{"formula": "Ta2W", "sg": "I4/mmm", "xc": "r2SCAN", "formation energy [eV per atom]": -0.08}
{"formula": "CaPtIn₃", "sg": "No. 62", "xc": "r2SCAN", "formation energy [eV per atom]": -0.65}
{"formula": "Ti₃Ga", "sg": "No. 139", "xc": "r2SCAN", "formation energy [eV per atom]": -0.34}
{"formula": "Na2Ce2Br7", "sg": "Imm2", "xc": "r2SCAN+U", "formation energy [eV per atom]": -2.01}
{"formula": "ThRe₄P₂", "sg": "No. 65", "xc": "r2SCAN", "formation energy [eV per atom]": -0.65}
{"formula": "Ce₂SiS₅", "sg": "No. 14", "xc": "r2SCAN", "formation energy [eV per atom]": -1.84}
{"formula": "La₂YSbO₇", "sg": "No. 74", "xc": "r2SCAN", "formation energy [eV per atom]": -3.20}
{"formula": "YScIn2", "sg": "Cmmm", "xc": "r2SCAN", "formation energy [eV per atom]": -0.55}
{"formula": "Co₆AuP₄", "sg": "No. 187", "xc": "r2SCAN", "formation energy [eV per atom]": -0.35}
{"formula": "indium thiobromide", "sg": "No. 156", "xc": "r2SCAN+rVV10", "formation energy [eV per atom]": -0.88}
{"formula": "LaAgSnTe₃", "sg": "No. 63", "xc": "r2SCAN+rVV10", "formation energy [eV per atom]": -0.83}
{"formula": "Ti₆CuP₂", "sg": "No. 189", "xc": "r2SCAN", "formation energy [eV per atom]": -0.77}